DFT results

[r2SCAN+rVV10//rev-vdW-DF2] the reaction NH3* + F* → NH2* + HF* on Si-terminated Mo5Si3(110) (remark: the same calculation in rev-vdW-DF2 missed its lab check; a lower minimum lies just before the saddle): E_a relative to separately adsorbed reactants = 1.26 eV
[r2SCAN+rVV10//rev-vdW-DF2] reaction Mo(CH2CHCH2)Cp(CO)2* + O* → Mo(CH2CHCH2)Cp(CO)* + CO2* on Mo(321) (remark: the same calculation in rev-vdW-DF2 missed its lab check; an adsorbate's ring lies on the surface, and has nearly left its metal; the barrier may be too low, as DFT didn't follow the whole path): E_a relative to separately adsorbed reactants = 2.44 eV